With r2SCAN+rVV10, we obtain for H$_{2}$S/RuO$_{2}$(110), clean surface (associative (non-dissociative) adsorption at 0.85 nm⁻²) (remark: the slab's magnetism is unchecked; the slab's magnetism is probably much exaggerated; at best metastable, as a reacted form is lower in r2SCAN+rVV10) a min. d(S–Ru), adsorbate S to surface Ru of 2.46 Å, a S-H(ads)···O hydrogen bond length (shortest, H···O) of 1.86 Å and a largest adsorption-induced change in S-H bond length of 0.037 Å.